DFT-r2SCAN run on amorphous multicomponent oxide with In, Ga and Zn cations in a mole ratio of 3:2:1, In atom (with a share of the trapped electrons; neighbours O at 2.10, 2.16 and 2.29 Å; nearest metal In at 2.99 Å; 2.49 Å from the defect) at interstitial H (charge -1; as a hydroxyl; nearest metals In at 2.5 Å, In at 2.6 Å, Ga at 2.6 Å, In at 2.6 Å and In at 2.8 Å) (remark: a learned potential made the glass; it may ionize in a larger cell; metals trap two of the electrons, and in HSE06 such forms are almost never as stable as charge +1) finished: change in atomic-sphere s occupancy Δns (same atom, with the defect minus without) = 0.20
DFT-r2SCAN run on amorphous Ga-Zn oxide (Ga:Zn = 5:1), Ga atom (with a share of the trapped electrons; neighbours O at 1.84, 1.90 and 1.96 Å; nearest metal Ga at 2.39 Å; 1.56 Å from the defect) at an O vacancy (charge 0; the missing O was bonded to 3 Ga; nearest metals Ga at 1.5 Å, Ga at 1.6 Å, Ga at 2.8 Å, Ga at 3.1 Å and Ga at 3.7 Å) (remark: a learned potential made the glass) finished: change in atomic-sphere s occupancy Δns (same atom, with the defect minus without) = 0.10
DFT-r2SCAN run on amorphous InGaO_x (In/Ga = 1/1), In atom (with a share of the trapped electrons; neighbours O at 2.13, 2.14, 2.24 and 2.35 Å; nearest metal In at 2.79 Å; 2.84 Å from the defect) at interstitial H (charge -1; as a hydroxyl; nearest metals Ga at 2.6 Å, In at 2.7 Å, In at 2.9 Å, In at 2.9 Å and Ga at 2.9 Å) (remark: a learned potential made the glass; metals trap two of the electrons, and in HSE06 such forms are almost never as stable as charge +1) finished: change in atomic-sphere s occupancy Δns (same atom, with the defect minus without) = 0.14
DFT-r2SCAN run on amorphous multicomponent oxide with In, Ga and Zn cations in a mole ratio of 1:1:4, In atom (with a share of the trapped electrons; neighbours O at 2.12, 2.19 and 2.23 Å; nearest metal Zn at 2.57 Å; 3.89 Å from the defect) at an O vacancy holding one H (charge -1; as H on metal; the missing O was bonded to 1 In and 3 Zn; nearest metals Zn at 1.7 Å, Zn at 1.9 Å, Zn at 2.0 Å, In at 2.4 Å and Zn at 3.6 Å) (remark: a learned potential made the glass; it may ionize in a larger cell; metals trap two of the electrons, and in HSE06 such forms are almost never as stable as charge +1; includes a lasting rearrangement of the glass) finished: change in atomic-sphere s occupancy Δns (same atom, with the defect minus without) = 0.17
DFT-r2SCAN run on amorphous InGaO_x (In/Ga = 1/5), Ga atom (with a share of the trapped electrons; neighbours O at 1.85, 1.86 and 1.90 Å; nearest metal In at 2.60 Å; 3.16 Å from the defect) at interstitial H (charge -1; as a hydroxyl; nearest metals Ga at 2.6 Å, In at 2.7 Å, Ga at 2.8 Å, Ga at 2.9 Å and Ga at 3.2 Å) (remark: a learned potential made the glass; metals trap two of the electrons, and in HSE06 such forms are almost never as stable as charge +1; includes a lasting rearrangement of the glass) finished: change in atomic-sphere s occupancy Δns (same atom, with the defect minus without) = 0.08
DFT-r2SCAN run on amorphous multicomponent oxide with In, Ga and Zn cations in a mole ratio of 4:1:1, In atom (with a share of the trapped electrons; neighbours O at 2.08, 2.10, 2.12 and 2.22 Å; nearest metal In at 2.99 Å; 1.99 Å from the defect) at an O vacancy with one H 2.5 Å away (charge -1; as H on metal; the missing O was bonded to 4 In; the metals nearest to the vacant site are In at 1.9 Å, In at 2.0 Å, In at 2.0 Å, In at 2.4 Å and In at 3.7 Å) (remark: a learned potential made the glass; the structure isn't a minimum in HSE06; it may ionize in a larger cell; metals trap two of the electrons, and in HSE06 such forms are almost never as stable as charge +1; includes a lasting rearrangement of the glass) finished: change in atomic-sphere s occupancy Δns (same atom, with the defect minus without) = 0.06
DFT-r2SCAN run on amorphous In-Ga oxide (In:Ga = 2:1), In atom (with a share of the trapped electrons; neighbours O at 2.07, 2.16, 2.33 and 2.63 Å; nearest metal In at 2.94 Å; 2.13 Å from the defect) at interstitial H (charge -1; as a hydroxyl; nearest metals In at 2.1 Å, In at 2.4 Å, In at 2.4 Å, In at 2.7 Å and In at 2.8 Å) (remark: a learned potential made the glass; the structure isn't a minimum in HSE06; it may ionize in a larger cell; metals trap two of the electrons, and in HSE06 such forms are almost never as stable as charge +1) finished: change in atomic-sphere s occupancy Δns (same atom, with the defect minus without) = 0.22
DFT-r2SCAN run on amorphous multicomponent oxide with In, Ga and Zn cations in a mole ratio of 5:1:6, In atom (with a share of the trapped electrons; neighbours O at 2.08, 2.16 and 2.19 Å; H at 2.24 Å; nearest metal Zn at 2.56 Å; 1.97 Å from the defect) at an O vacancy with one H 3.7 Å away (charge -1; as H on metal; the missing O was bonded to 2 In and 2 Zn; the metals nearest to the vacant site are Zn at 1.8 Å, In at 2.0 Å, Zn at 2.3 Å, In at 2.7 Å and In at 3.4 Å) (remark: a learned potential made the glass; it may ionize in a larger cell; metals trap two of the electrons, and in HSE06 such forms are almost never as stable as charge +1) finished: change in atomic-sphere s occupancy Δns (same atom, with the defect minus without) = 0.12
DFT-r2SCAN run on amorphous InZnO_x (In/Zn = 2/1), In atom (with a share of the trapped electrons; neighbours O at 2.05, 2.17, 2.19 and 2.40 Å; nearest metal In at 2.94 Å; 1.55 Å from the defect) at an O vacancy (charge 0; the missing O was bonded to 2 In and 1 Zn; nearest metals In at 1.5 Å, In at 1.9 Å, Zn at 2.1 Å, Zn at 3.6 Å and In at 3.6 Å) (remark: a learned potential made the glass; includes a lasting rearrangement of the glass) finished: change in atomic-sphere s occupancy Δns (same atom, with the defect minus without) = 0.09
DFT-r2SCAN run on amorphous InGaZnO4 of low density (5.24 g/cm³), Zn atom (with a share of the trapped electrons; neighbours O at 1.95, 2.00 and 2.27 Å; nearest metal Ga at 2.35 Å; 2.57 Å from the defect) at interstitial H (charge -1; as a hydroxyl; nearest metals Zn at 2.6 Å, In at 2.7 Å, Ga at 3.4 Å, Ga at 3.5 Å and Zn at 3.6 Å) (remark: a learned potential made the glass; metals trap two of the electrons, and in HSE06 such forms are almost never as stable as charge +1; includes a lasting rearrangement of the glass) finished: change in atomic-sphere s occupancy Δns (same atom, with the defect minus without) = 0.08
DFT-r2SCAN run on amorphous In-Ga-Zn oxide (In:Ga:Zn = 2:1:3), In atom (with a share of the trapped electrons; neighbours O at 2.25, 2.27, 2.31, 2.36 and 2.41 Å; nearest metal Zn at 3.03 Å; 1.91 Å from the defect) at an O vacancy (charge 0; the missing O was bonded to 3 In; nearest metals In at 1.9 Å, In at 2.0 Å, In at 2.6 Å, Ga at 2.7 Å and Ga at 3.2 Å) (remark: a learned potential made the glass) finished: change in atomic-sphere s occupancy Δns (same atom, with the defect minus without) = 0.12
DFT-r2SCAN run on amorphous GaZnO_x (Ga/Zn = 1/2), Zn atom (with a share of the trapped electrons; neighbours O at 1.94, 1.98 and 2.00 Å; nearest metal Zn at 2.50 Å; 1.76 Å from the defect) at an O vacancy with one H 3.9 Å away (charge -1; as H on metal; the missing O was bonded to 4 Zn; the metals nearest to the vacant site are Zn at 1.6 Å, Zn at 1.8 Å, Zn at 1.9 Å, Zn at 2.1 Å and Zn at 2.9 Å) (remark: a learned potential made the glass; it may ionize in a larger cell; metals trap two of the electrons, and in HSE06 such forms are almost never as stable as charge +1) finished: change in atomic-sphere s occupancy Δns (same atom, with the defect minus without) = 0.07
DFT-r2SCAN run on amorphous GaZnO_x (Ga/Zn = 1/5), Zn atom (with a share of the trapped electrons; neighbours O at 1.94, 2.05 and 2.06 Å; nearest metal Zn at 2.52 Å; 2.62 Å from the defect) at interstitial H (charge -1; as a hydroxyl; nearest metals Ga at 2.2 Å, Ga at 2.5 Å, Zn at 2.6 Å, Zn at 2.6 Å and Zn at 2.9 Å) (remark: a learned potential made the glass; it may ionize in a larger cell; metals trap two of the electrons, and in HSE06 such forms are almost never as stable as charge +1) finished: change in atomic-sphere s occupancy Δns (same atom, with the defect minus without) = 0.08
DFT-r2SCAN run on amorphous multicomponent oxide with In, Ga and Zn cations in a mole ratio of 3:1:2, In atom (with a share of the trapped electrons; neighbours O at 2.10, 2.20, 2.33 and 2.42 Å; nearest metal In at 2.78 Å; 1.88 Å from the defect) at an O vacancy (charge 0; the missing O was bonded to 3 In and 1 Ga; nearest metals In at 1.9 Å, In at 2.1 Å, In at 2.3 Å, Ga at 2.9 Å and Zn at 3.3 Å) (remark: a learned potential made the glass) finished: change in atomic-sphere s occupancy Δns (same atom, with the defect minus without) = 0.14
DFT-r2SCAN run on amorphous In-Ga-Zn oxide (In:Ga:Zn = 1:3:6), In atom (with a share of the trapped electrons; neighbours O at 2.06, 2.13 and 2.15 Å; nearest metal In at 2.84 Å; 3.14 Å from the defect) at interstitial H (charge -1; as a hydroxyl; nearest metals Zn at 2.5 Å, Zn at 2.6 Å, In at 2.7 Å, In at 2.8 Å and In at 3.1 Å) (remark: a learned potential made the glass; metals trap two of the electrons, and in HSE06 such forms are almost never as stable as charge +1) finished: change in atomic-sphere s occupancy Δns (same atom, with the defect minus without) = 0.14
DFT-r2SCAN run on amorphous Ga-Zn oxide (Ga:Zn = 2:1), Ga atom (with a share of the trapped electrons; neighbours O at 1.91, 1.94, 1.96 and 2.05 Å; nearest metal Zn at 2.59 Å; 1.55 Å from the defect) at an O vacancy (charge 0; the missing O was bonded to 2 Ga and 1 Zn; nearest metals Zn at 1.5 Å, Ga at 1.6 Å, Ga at 1.8 Å, Ga at 3.1 Å and Ga at 3.3 Å) (remark: a learned potential made the glass) finished: change in atomic-sphere s occupancy Δns (same atom, with the defect minus without) = 0.06
DFT-r2SCAN run on amorphous In-Ga oxide (In:Ga = 1:2), In atom (with a share of the trapped electrons; neighbours O at 2.18, 2.20, 2.35 and 2.49 Å; nearest metal In at 2.78 Å; 4.08 Å from the defect) at interstitial H (charge -1; as a hydroxyl; nearest metals Ga at 2.3 Å, Ga at 2.5 Å, Ga at 2.5 Å, Ga at 2.6 Å and In at 3.0 Å) (remark: a learned potential made the glass; metals trap two of the electrons, and in HSE06 such forms are almost never as stable as charge +1; includes a lasting rearrangement of the glass) finished: change in atomic-sphere s occupancy Δns (same atom, with the defect minus without) = 0.16